At the DFT (r2SCAN) level, intermetallic Nb2WAu2 (I4/mmm) shows a modulus of elasticity in shear of 78 GPa and a Young's modulus (Y) of 209 GPa.